Calculated properties

- Hg0.733V0.267Se in F-43m, #216, random mixed crystal: r²SCAN+rVV10 average volume per atom 27.7 A^3/atom
- rutile iridium oxide, Ge as a dilute alloying solute: DFT-r2SCAN (remark: it replaces Ir; with a chemical potential of -0.65 eV for the replaced atom) solution energy E_sol (elemental solute reference) -2.80 eV
- ZnSeO4·H2O in C2/c, (010) surface, ending in 2 O over 2 H: DFT-r2SCAN out-of-plane displacement of outer oxygen atoms (positive away from the slab centre) -0.09 Å
- mercury cadmium sulfide (HgCd2S3) in Cc, #9, S self-interstitial (S_i): r²SCAN+rVV10 with HSE06 band edges number of unpaired electrons in the +2 charge state 0.00, number of unpaired electrons in the +1 charge state 1, number of unpaired electrons in the 0 charge state 0.00